compound & symmetry & case & functional & remark & substitution energy [eV] \\
\hline
SnSb$_2$Te$_4$ & R$\bar{3}$m, no. 166 & Ti substituting for Sb, 1 of 8 replaced & r2SCAN+rVV10 & doubtful & -1.5 \\
NbO & Pm$\bar{3}$m, no. 221 & C substituting for O, 1 of 12 replaced & SevenNet-l3i5 (machine-learned potential) & - & 4.2 \\
Ge4SeTe3 & Cm & Br substituting for Se, 1 in 4 & DFT-r2SCAN & - & 0.6 \\
Ca$_2$SnO$_4$ & Pbam, no. 55 & Re substituting for Sn, 1 of 4 replaced & DFT-r2SCAN & - & 1.4 \\
Ti$_3$S$_4$Se$_2$ & P3m1, no. 156 & As substituting for Se (site 2 of 2), 1 of 8 replaced & r2SCAN+D3(BJ) & - & 1.8 \\
Ge5Si & P-1 & Ga substituting for Ge (site 5 of 5), 1 in 20 & DFT (LDA) & - & 0.2 \\
Si6Ge5Sn & Pm & Al substituting for Si (site 4 of 6), 1 in 24 & DFT-HSE06 & - & 0.7 \\
Ca$_6$Zn$_5$Ga & C2/m, no. 12 & Al substituting for Zn (site 2 of 3), 1 of 15 replaced & DFT-HSE06 & - & -0.1 \\
SrGa$_2$B$_2$O$_7$ & R32, no. 155 & Al substituting for B, 1 of 8 replaced & DFT-r2SCAN & - & 0.3 \\
Hf$_5$N$_4$ & R$\bar{3}$m, no. 166 & C substituting for N (site 2 of 2), 1 of 16 replaced & DFT-PBEsol & - & 1.4 \\
SrMnP & P4/nmm, no. 129 & Fe substituting for Mn, 1 of 8 replaced & r2SCAN+rVV10 & doubtful: the cells may be in different spin or electronic states, so their differences needn't come from the stated change & 0.1 \\
L12 TaRh3 & Pm-3m & Ag substituting for Ta, 1 in 8 & DFT-r2SCAN & - & 3.6 \\
Ca2Pd4SnSi3 & P-4m2 & In substituting for Sn, 1 in 4 & DFT-r2SCAN & - & 0.0 \\
Pt$_5$NiAs & Pmmm, no. 47 & Ga substituting for As, 1 of 4 replaced & PET-OMat-S (machine-learned potential) & - & -0.5 \\
BaSr3Sb2O & I4mm & F substituting for O, 1 in 5 & DFT (LDA) & doubtful: it includes the strain energy of another functional's geometry & 0.6 \\
SrGa$_2$Te$_4$ & Cccm, no. 66 & Ag substituting for Sr, 1 of 4 replaced & DFT-r2SCAN & - & 4.9 \\